First-principles data

| Compound | System | Theory | Spontaneous polarization Ps (half the switched charge along c) [μC cm⁻²] |
|---|---|---|---|
| wurtzite-type Al0.75Sc0.25N containing O at 6.25% of anion sites and charge-balancing cation vacancies at 2.08% of cation sites | uniform switching path through layered-hexagonal, (0001) film, ε_biax = +2%, one quasirandom Al35Sc12N45O3 cell | DFT (r2SCAN) | 101.6 |
| wurtzite-type AlN containing O at 6.25% of anion sites and charge-balancing cation vacancies at 2.08% of cation sites | (0001) film at 0% biaxial strain, Al47N45O3 cell, uniform polarization reversal through the layered hexagonal structure | DFT (r2SCAN) | 130.5 |